Computed values

TiCoGe [P63/mmc] was studied in BEEF-vdW, where its lowest optical phonon at the zone centre (negative if imaginary) equals 67.88 cm⁻¹.
tetragonal platinum monosulfide [No. 84] ((001) biaxial strain, ε = +1.5%) was studied in SevenNet-l3i5 (machine-learned potential), where its lowest optical phonon at the zone centre (negative if imaginary) equals 71.00 cm⁻¹.
trigonal C4 Nb2 Si1 Ti1 [No. 156] was studied in r2SCAN, where its lowest optical phonon at the zone centre (negative if imaginary) equals 87.73 cm⁻¹.
monoclinic Cr1 Ta5 [No. 12] (-1% [001] uniaxial strain) was studied in PBEsol, where its lowest optical phonon at the zone centre (negative if imaginary) equals 102.6 cm⁻¹.